Simulation summary

Compound  Space group  Case  Functional  Remark  Result
α-quartz SiO2(10-10) with 7.6 vicinal silanols per nm², after replacing 0.8 OH per nm² by F  -  reaction OH(surface) + HF(g) → F(surface) + H2O(g), 1.31 nm² cell  RPBE//r²SCAN+rVV10  not checked against measurements  mean reaction energy (from zero up to this coverage) -0.22 eV
C_O-H complex near the a-HfO$_{2}$/a-InGa$_{3}$Zn$_{2}$O$_{8}$ interface  -  1.9 Å into the amorphous InGa3Zn2O8 from interface 1  HISS  one site in one model; includes a wider rearrangement of the stack; the passivant doesn't stay bonded at the defect; its depth differs with its charge; not checked against measurements  binding energy (positive if bound) relative to a free H atom (Fermi level at the CBM of amorphous InGa3Zn2O8) 2.25 eV
regular Si-Si bond near the interface of SiO2 on Si(001) under 1.5% biaxial tension  -  1.5 Å into the Si from interface 1, at a site bonded to 1 O + 3 Si  HSE06  one site in one model  shortest distance across the site, Si-Si (charge state +2) 3.70 Å
(2×2)-O/Ru(0001) (0.25 ML, hcp hollow)  -  surface O atom (bonded to Ru, and to C of the adsorbate; 0.8 Å above the adsorbate-free surface's top heavy atom) beside reacted dicobalt hexacarbonyl tert-butylacetylene (split into C12H9Co2O6 (on O and Ru) and H (on Ru)), coverage 0.57 per nm²  r²SCAN ΔSCF on r²SCAN+rVV10 geometries  its lab check passed, but had no case like this; other products may be lower  core-level O 1s binding energy (from the Fermi level, calibrated to one measured line) 530.60 eV
initially bare Mo(100), then modified (added F: 15.2 per nm²)  -  recoil ejection of F from the surface, kick along the outward normal to the F atom, which has 2 F-Mo bonds to the surface and is outermost, 0.79 nm² cell at 0 K, one trajectory after a recoil of 4.841 eV  r²SCAN molecular dynamics  -  kinetic energy of the F along the normal (at 7.97 fs) 3.79 eV; kinetic energy of the F along the normal (at 17.63 fs) 2.24 eV; kinetic energy of the F along the normal (at 28.24 fs) 1.24 eV; kinetic energy of the F along the normal (at 45.9 fs) 0.56 eV; kinetic energy of the F along the normal (at 72.05 fs) 0.33 eV
gaseous Sc(OH)2  -  name: dihydroxoscandium  binary-encounter-Bethe (BEB) theory on G0W0 levels//ωB97X-D3(BJ)  not checked against measurements  electron-impact ionization rate coefficient (Maxwellian electrons, kT = 2 eV) 1.1e-15 m³/s; electron-impact ionization rate coefficient (Maxwellian electrons, kT = 3 eV) 4.8e-15 m³/s; electron-impact ionization rate coefficient (Maxwellian electrons, kT = 5 eV) 1.9e-14 m³/s; electron-impact ionization rate coefficient (Maxwellian electrons, kT = 10 eV) 7.3e-14 m³/s
monoclinic Ga$_{2}$O$_{3}$  -  Ga-site Rh, charge +2, spin 1, on the Ga site with 6 O at a mean 2.00 Å, about Cs symmetry, nucleus: Ga with 4 O at 1.81 to 1.91 Å, 3.41 Å from the atom with the most spin, mean of 2 alike  HSE06  the isotropic part lacks core polarization  principal ⁶⁹Ga hyperfine value (smallest in size) -13.1 MHz; principal ⁶⁹Ga hyperfine value (middle in size) -15.4 MHz; principal ⁶⁹Ga hyperfine value (largest in size) -15.8 MHz
AlMe2(OiPr) adsorbed on aminated monoclinic HfO2(001), with 3.8 bridging NH2 and 3.8 bridging OH per nm²  -  coverage 0.95 per nm², intact  rev-vdW-DF2//r²SCAN+rVV10  not checked against measurements; counts from the monomer, though the vapour can be largely dimers; the surface is metastable, as it has a lower form  adsorption energy (negative if bound) -2.03 eV
CoSi  P213  free-standing 1.1 nm thick (100) film, 20 atomic layers, both faces Co/Si-terminated and cut 0.87 Å above the next Co/Si layer, with 5.2 Cl atoms/nm² adsorbed in an ordered layer on the top face, 300 K, current along the more conductive in-plane <100> axis  r2SCAN  not checked against measurements; magnetic here, unlike the bulk, perhaps spuriously; functionals differ widely on its moments  ballistic conductance per width (Fermi level shifted by -0.2 eV) 3.53 G₀/nm; ballistic conductance per width (Fermi level shifted by -0.1 eV) 3.16 G₀/nm; ballistic conductance per width (Fermi level shifted by +0.1 eV) 3.18 G₀/nm; ballistic conductance per width (Fermi level shifted by +0.2 eV) 3.11 G₀/nm
bare h-La$_{2}$O$_{3}$(0001)  -  O atom (in OH; bonded to H, and to 2 La of the surface; accepting an H bond from O) of reacted H2O2 (split into 2 × OH (on La)), coverage 0.83 per nm²  r²SCAN ΔSCF on r²SCAN+rVV10 geometries  not checked against measurements; other products may be lower  initial-state part of the O 1s shift (relative to O bonded to H and O in gaseous H2O2) -3.15 eV
Ge  Fd$\bar{3}$m, #227  ordered alloy with gallium at a site fraction x = 1/16 on the germanium sublattice, neutral Ge15Ga cell of symmetry F-43m, in shear on (111) along [11-2], other stresses relaxed  r2SCAN  -  strain energy (at 21% shear strain) 100.5 meV/atom; strain energy (at 24.5% shear strain) 131.5 meV/atom; strain energy (at 28% shear strain) 163.5 meV/atom; strain energy (at 31.5% shear strain) 195.8 meV/atom; strain energy (at 35% shear strain) 227.6 meV/atom
the gas-phase ion-pair formation e⁻ + Si(NMe2)(OH) → Si(OH)⁻ + NMe2⁺ (rearranged) + e⁻  -  -  r²SCAN-D4//ωB97X-D3(BJ)  not checked against measurements  thermochemical threshold energy at 0 K 9.19 eV
Si dangling bond with three N back-bonds and added NH$_{2}$ near the Si$_{3}$N$_{4}$ interface on the polar faces of GaN  -  5.1 Å into the amorphous Si3N4 from interface 2, the N face, (000-1), of GaN against Si3N4  HISS  one site in one model; shallow levels aren't counted; a lower structure may be missing  stable charge across the gap of GaN 0.00 e
(0001) surface of β-Si$_{3}$N$_{4}$ bearing 6.0 NH$_{2}$ and 6.0 NH per square nanometer  -  band of the symmetric C-H stretch of CH3 bonded to C (2 modes per cell) at the reacting site before the step N-Hf(NH2)(NEtMe)2* + NH3 → N-Hf(NH2)2(NEtMe)* + HNEtMe (earlier: Hf(NEtMe)4 binds at N-H and loses NEtMe as HNEtMe, then NH3 replaces the grafted group's NEtMe with NH2, releasing HNEtMe), 1.5 nm² cell  PBEsol  not checked against measurements  infrared intensity (per cell, field normal to the surface) 1.8 km/mol
bare AlN(10$\bar{1}$0) surface  -  Cl atom (in Cl4Ta; bonded to Ta) of reacted TaCl5 (split into Cl4Ta (on Al and N) and Cl (on Al)), coverage 1.08 per nm²  r²SCAN ΔSCF on r²SCAN+rVV10 geometries  not checked against measurements; other products may be lower  core-level Cl 2p3/2 binding-energy shift (relative to Cl bonded to Ta in gaseous TaCl5, a mean over 5 such atoms) -2.53 eV; initial-state part of the Cl 2p3/2 shift (relative to Cl bonded to Ta in gaseous TaCl5, a mean over 5 such atoms) -1.37 eV; final-state (screening) part of the Cl 2p3/2 shift (relative to Cl bonded to Ta in gaseous TaCl5, a mean over 5 such atoms) -1.16 eV
cubic BN  -  Al at an interstitial site, charge +1, no free-carrier scattering, 1e20 defects/cm³  HSE06 (partly with r²SCAN force constants) + T-matrix and Boltzmann transport  the same calculation in r2SCAN missed its lab check on dopants that give free carriers; the defect's scattering is probably a little low; from a small supercell, whose images affect the defect strongly  lattice thermal conductivity at 300 K (free paths limited by boundaries to 20 nm) 48.1 W/(m K); lattice thermal conductivity at 300 K (free paths limited by boundaries to 100 nm) 95.8 W/(m K); lattice thermal conductivity at 300 K (free paths limited by boundaries to 1000 nm) 141 W/(m K)
the reaction Ni(Me-amd)2(g) + 4 HCOOH(g) → Ni(s) + 4 HCN(g) + 8 CO(g) + 11 H2(g)  -  Me-amd: N,N'-dimethylacetamidinate  optB88-vdW//rev-vdW-DF2  this method missed its lab check, putting depositions too far uphill  electronic reaction energy 15.61 eV; reaction free energy with each gas at 1 bar (200 °C) 0.85 eV; reaction free energy with each gas at 1 bar (300 °C) -1.61 eV; reaction free energy with each gas at 1 bar (400 °C) -4.09 eV
Si(100)-2×1 surface saturated with H–Si–Si–NH$_{2}$ dimers, all oriented the same way within a row  -  surface N atom (bonded to 2 H and Si, and to Ga of the adsorbate; donating an H bond to N; 0.1 Å below the adsorbate-free surface's top heavy atom) beside intact adsorbed GaEt3, coverage 0.85 per nm²  r²SCAN ΔSCF on r²SCAN+rVV10 geometries  its lab check passed, but had no case like this  core-level N 1s binding energy (from the vacuum level of the adsorbate-free surface, calibrated to one measured line) 402.93 eV
amorphous In-Ga-Zn-O (In:Ga:Zn = 1:2:1)  -  O atom (of a hydroxyl; neighbours Ga at 1.87 Å (which has 4 O), Zn at 2.02 Å (4 O); H at 0.970 Å; 0.97 Å from the defect) at interstitial H (charge +1; as a hydroxyl; nearest metals Ga at 2.5 Å, Zn at 2.5 Å, Zn at 2.6 Å, In at 2.8 Å and Ga at 3.0 Å)  LAK with a full core hole on r²SCAN geometries  such values missed their lab check; a learned potential made the glass  shift of the onset of the O K-edge absorption (relative to the same atom without the defect) 1.81 eV; shift of the centroid of the O K-edge absorption (relative to the same atom without the defect) 0.87 eV
α-GaN  -  Ga-site Mn next to Li at an interstitial site, in its lowest form at each charge  r2SCAN  the pair may not be bound; not checked against measurements  transition level above valence band (+2/+1) 0.40 eV; pressure coefficient of the transition level's height above the valence band (+2/+1) 3 meV/GPa; pressure coefficient of the transition level's depth below the conduction band (+2/+1) 33 meV/GPa
corundum (Al$_{2}$O$_{3}$)  -  Al-site Ni, charge -1, spin 1, about C3 symmetry, nucleus: Al with 6 O at 1.83 to 2.01 Å, 2.76 Å from the atom with the most spin, mean of 3 alike  HSE06  the isotropic part lacks core polarization  isotropic ²⁷Al hyperfine coupling a -1.46 MHz; axial ²⁷Al hyperfine coupling b (A∥ = a + 2b) 0.87 MHz
Co deposition on an Co(0001) substrate by thermal ALD with sequential exposures to Co(CO)$_{3}$(NO) and then CH$_{3}$CH$_{2}$OH  -  doses: 10 Pa for 2 s then 100 Pa for 10 s, with 5 s purges  a mean-field microkinetic model on r²SCAN+rVV10//rev-vdW-DF2 (worse than guessing on published processes)  this model missed its lab check; the model has no sink for the precursor's carbon, so any that stays limits growth; self-limited growth, with solid CoN (which is unstable to its elements at 300 °C, and so stands for an impure film) favoured  net Co growth per cycle (100 °C) 0.41 atoms/nm²
(100) surface of Si$_{0.5}$Ge$_{0.5}$ whose dimers each carry OH on silicon and H on germanium, on alternate sides of the row  -  etch step (*Ge)2(*GeH)Si(OH) + HF(g) + HF(g) → (*Ge)2SiF(OH) + *GeH2 + HF(g) (HF breaking the Si-Ge dimer bond, with a second HF as the proton's relay), at the Si that starts bonded to O at 1.66, Ge at 2.39, Ge at 2.39 and Ge at 2.46 Å, whose 2.46 Å bond breaks, 1.22 nm² cell  rev-vdW-DF2//r²SCAN+rVV10  not checked against measurements; one random arrangement of the alloy  co-adsorption energy of both molecules before reaction (negative if bound) -1.34 eV; reaction energy (from the separated reactants to the separated products) -1.23 eV; reaction energy (from the separated reactants to the separated products, at the best site found) -1.31 eV; reaction energy (from the separated reactants to the adsorbed products, before desorption) -1.67 eV; desorption energy of the gaseous product 0.44 eV
silicon dangling bond back-bonded to three oxygen atoms near the interface of SiO$_{2}$ with Si$_{0.5}$Ge$_{0.5}$(001) coherently strained to Si  -  3.6 Å into the amorphous SiO2 from interface 2, total charge 0, reaction: Si-H + NH3 → Si-NH2 + H2  r²SCAN+rVV10  one path at one site in one model; the reactants have a lower arrangement; not checked against measurements  forward barrier 1.38 eV
periclase (MgO)  -  Mg-site Ni, net spin 0 μB at charge +2 and 1 μB at charge +1  HISS + one-dimensional multiphonon theory with HSE06 coupling  a lower electronic state was found; other routes probably dominate; depends on where the coupling is taken; such values missed their lab check badly, and real capture can be far faster  direct multiphonon capture cross-section at 300 K (hole capture at charge +1) 6.3e-23 cm²
La in place of Hf at the 180° domain wall on (010) in polar orthorhombic (Pca21) HfO2  -  with the tetragonal pattern reversed and the polar layers in register, which is locally Pbca, at +1% biaxial strain across the polar axis, charge -1, defect at (0, 0, 0) of the non-polar parent's cell, one defect per 53 Å² of wall  LDA on r²SCAN+rVV10 geometries  not checked against measurements; uncorrected for its images' field, which can attract the wall  binding energy to the wall (positive if they attract) 0.076 eV; size of its energy difference between the two domains 0.000 eV
free-standing (011) slab of polar orthorhombic (Pca21) ZrO$_{2}$ with 8 cation layers  -  polar axis c, at -3% biaxial strain, bare  r²SCAN+rVV10  this method missed its lab check; it may have no barrier to the lower form; only metastable  change from the bulk in the spacing between cation layers 7 and 8 (counted from the polarization's positive face) -13.4 %
a single Mg adatom at an A step (with a square microfacet) of Rh(111)  -  -  r²SCAN+rVV10  this method missed its lab check on barriers; the slab's magnetism may be an artefact  hopping barrier on the upper terrace 0.083 eV; hopping barrier along the step's foot 0.305 eV; barrier for descending the step by a hop, from its upper edge 0.449 eV; Ehrlich-Schwoebel barrier by a hop (descent saddle less terrace saddle) 0.488 eV; barrier for descending the step by exchange, from its upper edge 0.920 eV; Ehrlich-Schwoebel barrier by exchange (descent saddle less terrace saddle) 0.960 eV
a shorted capacitor of wurtzite ZnO (0001) between O-ended IrO2(101) electrodes  -  8 cation planes thick, rutile IrO2 strained to fit the film, abrupt single-domain model, at the interface that the polarization points away from  r²SCAN+rVV10  not checked against measurements  areal density of contacts from the film's Zn to the electrode's Ir 5.5 per nm²; shortest length of contacts from the film's Zn to the electrode's Ir 3.10 Å; mean length of contacts from the film's Zn to the electrode's Ir 3.11 Å
phosphorus substituted for molybdenum at the (103)[010] symmetrical tilt grain boundary in C11b-structured MoSi$_{2}$  -  substituting on the most open Mo site, one solute atom per 0.99 nm²  r2SCAN  not checked against measurements  segregation energy from a substitutional site in bulk MoSi2 (negative if bound) -1.40 eV
pristine TiN(100)  -  one impact of a neutral 50 eV Ar atom, incident along the normal, aimed at a point 0.1 Å from the highest atom, which is N, on a line that passes 0.10 Å from N at the top and 0.10 Å from Ti 2.2 Å below the top, slab at 0 K, at the moment of the greatest force on the projectile  RPBE on r²SCAN geometries  not checked against measurements; one trajectory, not a mean  potential energy (relative to the slab at rest and the projectile far away) 20.79 eV
TiSi$_{2}$  Cmcm, #63  He at an interstitial site, under 1 bar of He, if no compound forms  RPBE on rescaled r²SCAN geometries  not checked against measurements  log10 of the solubility in He atoms per host atom (100 °C) -61.9; log10 of the solubility in He atoms per host atom (400 °C) -37.5; log10 of the solubility in He atoms per host atom (800 °C) -26.1